Calculated properties

HfSi2 in Cmcm, orthorhombic, V_Hf-N_i pair; r2SCAN + defect scattering theory (remark: not checked against measurements); Δρ0,avg/c in the dilute limit: 78.2 μΩ cm per at.%; a-axis residual resistivity per atomic percent in the dilute limit: 53.4 μΩ cm per at.%; b-axis residual resistivity per atomic percent in the dilute limit: 129 μΩ cm per at.%; Δρ0,c per at.% in the dilute limit: 52.2 μΩ cm per at.%